DFT results

vdW-DF2 run on vacancy-ordered double perovskite rubidium chloroplatinate, +1% biaxial strain parallel to (001), zero out-of-plane strain finished: strain energy per atom = 0.647 meV/atom, half-trace of the in-plane stress tensor (compression negative) = 0.336 GPa
WC run on FePt2Ga (space group I4/mmm), -1% uniaxial strain along [001] finished: DOS near E_F (about ±0.2 eV) = 0.758 states/eV per atom, mean Fermi velocity ⟨v_F⟩ = 3.115 10⁵ m/s, electron spin polarization in an energy window around E_F = -68.97 %, maximum local spin moment = 2.837 μB, strain energy per atom = 0.903 meV/atom, tension-positive uniaxial stress = -1.634 GPa